Simulation summary

P63/mmc Ti2AlC(0001) on Pm-3m Sr3SnO(100)
functional: r²SCAN+rVV10
work of separation: 2.04 J/m²
closest atomic contact across the interface: 2.90 angstrom
work function difference (Ti₂AlC minus Sr₃SnO): 1.47 eV

OsSb₂(101) with a TaMoN(001) overlayer
functional: r²SCAN+rVV10
closest atomic contact across the interface: 2.47 angstrom
interfacial dipole energy: -2.26 eV

I-42m Cu2CdSnS4(001) on P63mc InN(10-10)
functional: r²SCAN+rVV10
work of separation: 1.07 J/m²
closest atomic contact across the interface: 1.91 angstrom
interfacial dipole energy: 0.0288 eV

Sn(100)/monolayer WSi₂N₄
functional: r²SCAN+rVV10 with HSE06 band edges
remark: this method failed a lab check: a barrier's change between two contacts, against spectra
E_c − E_F at the interface: 1.11 eV
E_F − E_v at the interface: 1.59 eV